Computed values

crystal, symmetry, system, theory, work function φ [eV]
PtNiSi2(010) surface, "Pmc21, no. 26", 17.3 Å slab, AM05, 4.5